DFT results

gas-phase dissociative ionization e⁻ + AlH(iPr) → Al(iPr) + H⁺ + 2 e⁻ / B2GP-PLYP-D3(BJ)//ωB97X-D3(BJ) (remark: not checked against measurements) / Eth (thermochemical, 0 K) 15.55 eV
the gas-phase dissociative ionization e⁻ + WI2 → WI + I⁺ + 2 e⁻ / ωB97M-V//ωB97X-D3(BJ) (remark: not checked against measurements; includes a large, rough spin-orbit shift) / Eth (thermochemical, 0 K) 13.44 eV
the gas-phase dissociative ionization e⁻ + CHFClI → CHClI⁺ + F + 2 e⁻ / ωB97M-V//ωB97X-D3(BJ) / Eth (thermochemical, 0 K) 12.56 eV
dissociative electron capture by gaseous SbF₅ to give SbF₄ + F⁻ / ωB97M-V//ωB97X-D3(BJ) (remark: not checked against measurements; unsure, as CCSD(T) disagrees) / Eth (thermochemical, 0 K) 0.80 eV
reaction MoF₃(NH₂)(g) + e⁻ → MoF₃⁻(g) + NH₂(g) / PBE0-D3(BJ)//ωB97X-D3(BJ) (remark: not checked against measurements; a ground state's spin is unsure) / Eth (thermochemical, 0 K) 1.67 eV
gas-phase dissociative ionization e⁻ + MoCl4(NEtMe) → MoCl4⁺ + NEtMe + 2 e⁻ / r2SCAN-D4//ωB97X-D3(BJ) (remark: not checked against measurements) / Eth (thermochemical, 0 K) 10.39 eV
the gas-phase dissociative ionization e⁻ + GeMe2F → GeMeF⁺ + CH3 + 2 e⁻ / ωB97M-V//ωB97X-D3(BJ) (remark: not checked against measurements) / Eth (thermochemical, 0 K) 10.60 eV
gas-phase dissociative ionization e⁻ + SeH(NHMe) → SeH + NHMe⁺ (rearranged) + 2 e⁻ / B2GP-PLYP-D3(BJ)//ωB97X-D3(BJ) (remark: not checked against measurements) / Eth (thermochemical, 0 K) 8.10 eV
gas-phase ion-pair formation e⁻ + Cu(acac)(CNMe) → Cu(CNMe)⁺ + acac⁻ + e⁻, CNMe: methyl isocyanide, acac: acetylacetonato / ωB97M-V//ωB97X-D3(BJ) (remark: not checked against measurements) / Eth (thermochemical, 0 K) 7.04 eV
the gas-phase dissociative electron attachment e⁻ + Te(iPr)Cl → TeCl + iPr⁻ / r2SCAN-D4//ωB97X-D3(BJ) (remark: not checked against measurements) / Eth (thermochemical, 0 K) 2.30 eV
gas-phase ion-pair formation e⁻ + AlMe2(iBu) → AlMe2⁻ + iBu⁺ (rearranged) + e⁻ / PBE0-D3(BJ)//ωB97X-D3(BJ) (remark: not checked against measurements) / Eth (thermochemical, 0 K) 8.85 eV
gas-phase dipolar dissociation e⁻ + TeH(SiH₃) → TeH⁻ + SiH₃⁺ + e⁻ / CCSD(T)//ωB97X-D3(BJ) (remark: not checked against measurements) / Eth (thermochemical, 0 K) 8.68 eV
gas-phase dissociative electron attachment e⁻ + SnMe(NH2)3 → Sn(NH2)3 + CH3⁻ / r2SCAN-D4//ωB97X-D3(BJ) (remark: not checked against measurements) / Eth (thermochemical, 0 K) 2.54 eV
gas-phase dissociative electron attachment e⁻ + GeH2(NMe2) → GeH2 + NMe2⁻ / PBE0-D3(BJ)//ωB97X-D3(BJ) (remark: not checked against measurements) / Eth (thermochemical, 0 K) 1.73 eV
the gas-phase ion-pair formation e⁻ + ZnMe(CH2Ph) → Zn(CH2Ph)⁺ + CH3⁻ + e⁻ / ωB97M-V//ωB97X-D3(BJ) (remark: not checked against measurements) / Eth (thermochemical, 0 K) 9.85 eV
gas-phase ion-pair formation e⁻ + CMe2 → CMe⁺ + CH3⁻ + e⁻ / CCSD(T)//ωB97X-D3(BJ) (remark: not checked against measurements; a ground state's spin is unsure) / Eth (thermochemical, 0 K) 11.88 eV
gas-phase DI channel e⁻ + AlH₃(PH₃) → 2e⁻ + AlH₂(PH₃)⁺ + H / CCSD(T)//ωB97X-D3(BJ) (remark: not checked against measurements) / Eth (thermochemical, 0 K) 9.47 eV
gas-phase dissociative electron attachment e⁻ + NiCpF → NiCp⁻ + F / ωB97M-V//ωB97X-D3(BJ) (remark: not checked against measurements; a ground state's spin is unsure) / Eth (thermochemical, 0 K) 4.51 eV
WCl₂⁻ + F dissociation channel of electron attachment to an isolated WFCl₂ molecule / B2GP-PLYP-D3(BJ)//ωB97X-D3(BJ) (remark: not checked against measurements; a ground state's spin is unsure) / Eth (thermochemical, 0 K) 3.72 eV
gas-phase DI channel e⁻ + WFCl₃ → 2e⁻ + WFCl₂⁺ + Cl / PBE0-D3(BJ)//ωB97X-D3(BJ) (remark: not checked against measurements; a ground state's spin is unsure) / Eth (thermochemical, 0 K) 12.08 eV
gas-phase ion-pair formation e⁻ + Ge(NHMe)4 → Ge(NHMe)3⁻ + NHMe⁺ (rearranged) + e⁻ / ωB97M-V//ωB97X-D3(BJ) (remark: not checked against measurements) / Eth (thermochemical, 0 K) 7.70 eV
gas-phase dissociative electron attachment e⁻ + S(OH)(OiPr) → S(OiPr)⁻ + OH / B2GP-PLYP-D3(BJ)//ωB97X-D3(BJ) (remark: not checked against measurements) / Eth (thermochemical, 0 K) 1.41 eV
the gas-phase dissociative electron attachment e⁻ + TeMe(NCO) → Te(NCO)⁻ + CH3 / PBE0-D3(BJ)//ωB97X-D3(BJ) (remark: not checked against measurements) / Eth (thermochemical, 0 K) -0.17 eV
gas-phase dissociative electron attachment e⁻ + MoO(NMe2)2 → MoO(NMe2)⁻ + NMe2 / ωB97M-V//ωB97X-D3(BJ) (remark: not checked against measurements) / Eth (thermochemical, 0 K) 2.43 eV
dissociative electron ionisation of an isolated HONO molecule into NO⁺, neutral OH and 2 outgoing electrons, parent molecule: nitrous acid / B2GP-PLYP-D3(BJ)//ωB97X-D3(BJ) (remark: this method's mean absolute error is over its lab check's limit) / Eth (thermochemical, 0 K) 11.25 eV
the gas-phase dissociative electron attachment e⁻ + Ru(cod)(CO)3 → Ru(CO)3⁻ + cod, cod: 1,5-cyclooctadiene / PBE0-D3(BJ)//ωB97X-D3(BJ) (remark: not checked against measurements) / Eth (thermochemical, 0 K) 0.68 eV
the gas-phase dissociative ionization e⁻ + InMe(NHtBu) → InMe⁺ + NHtBu + 2 e⁻ / B2GP-PLYP-D3(BJ)//ωB97X-D3(BJ) (remark: not checked against measurements) / Eth (thermochemical, 0 K) 8.71 eV
OsOCl₃⁻ + Cl dissociation channel of electron attachment to an isolated OsOCl₄ molecule / PBE0-D3(BJ)//ωB97X-D3(BJ) (remark: not checked against measurements) / Eth (thermochemical, 0 K) -0.81 eV
TaO₂⁻ + Cl dissociation channel of electron attachment to an isolated TaO₂Cl molecule / PBE0-D3(BJ)//ωB97X-D3(BJ) (remark: not checked against measurements) / Eth (thermochemical, 0 K) 2.45 eV
gas-phase dissociative electron attachment e⁻ + (CH2SiCl2)2 → C2H3Cl4Si2 (SMILES Cl[Si]1(Cl)[CH][Si](Cl)(Cl)C1) + H⁻, parent molecule: 1,1,3,3-tetrachloro-1,3-disilacyclobutane / B2GP-PLYP-D3(BJ)//ωB97X-D3(BJ) (remark: not checked against measurements) / Eth (thermochemical, 0 K) 3.65 eV
the gas-phase dissociative electron attachment e⁻ + GaMe2(tBu) → GaMe(tBu) + CH3⁻ / ωB97M-V//ωB97X-D3(BJ) (remark: not checked against measurements) / Eth (thermochemical, 0 K) 3.14 eV
dissociative electron capture by gaseous WO(NH₂) to give W(NH₂) + O⁻ / PBE0-D3(BJ)//ωB97X-D3(BJ) (remark: not checked against measurements; a ground state's spin is unsure) / Eth (thermochemical, 0 K) 6.07 eV